DFT results

| crystal | symmetry | system | functional | remark | result | expt. |
|---|---|---|---|---|---|---|
| Al5 As1 Sb4 | Imm2, No. 44 | - | r²SCAN | - | calculated E_g 1.29 eV | - |
| Au4 Pd2 Ti1 | C2/m, No. 12 | scandium on the titanium site (ScTi), 1 out of 4 | MS-PBEl | - | density of states N(E) averaged over approximately E_F ± 0.4 eV 0.487 states/eV per atom | - |
| Sc2Co2Si | Immm | (100) surface, 5.6 Å film | LDA | - | work function Φ 3.85 eV | - |
| B2 Cr1 V1 | Amm2, No. 38 | tungsten on the vanadium site (W_V), 1 out of 7 | r²SCAN | - | lattice parameter along the a axis 2.938 Å; cell parameter along the b axis 2.985 Å; cell length c 7.932 Å; average distance from the dopant site to its 7 nearest neighbors 2.260 Å; change in average atomic volume 1.417 % | - |
| D022 VPt3 | I4/mmm, No. 139 | arsenic on the platinum site (As_Pt) (site 2 of 2), 1 out of 24 | r²SCAN | - | substitution energy E_sub 0.76 eV | - |
| Al5 Ga1 Sb6 | Pmm2, No. 25 | neutral vacancy on the antimony sublattice (VSb) (site 4 of 4), periodic cell with 48 atoms | HSE06 | doubtful: a missing or small moment may come from starting with too little spin, or none | calculated maximum gap around the Fermi energy 0.368 eV; calculated E_LUMO − E_HOMO 0.000 eV | - |
| Ge5SSe3Te | R3m | - | HISS | - | calculated E_g 0.63 eV | - |
| HfTaSSe3 | P3m1 | - | HSEsol | - | density of states N(E) averaged over approximately E_F ± 0.4 eV 0.290 states/eV per atom | - |
| La1 Rh9 Sc2 | C2/m, No. 12 | (100)-oriented surface, 8.4-Å-thick slab | vdW-DF3-opt2 | - | density of states N(E) averaged over approximately E_F ± 0.2 eV 1.034 states/eV per atom | - |
| Ge1 O6 Sn1 Zn2 | R3, No. 146 | indium on the zinc site (InZn) (site 2 of 2), 1 out of 8 | PBEsol | doubtful | substitution energy E_sub 0.72 eV | - |
| hcp Ba | P63/mmc | (0001) surface, 7.1 Å film | PBEsol | - | calculated E_g 0.00 eV | bulk Ba (phase not stated): band gap 0 eV (metallic, no gap) |
| Ge4 Sc1 Zr1 | Amm2, No. 38 | - | PBEsol | - | mean atomic volume 17.7 Å^3/atom | - |